the study of adsorption in HSE06 (starting from r2SCAN+rVV10's structures) predicts that a (001) slab of TlCu3S2 (space group C2/m) has an E_ads of CO (HSE06) of -0.04 eV.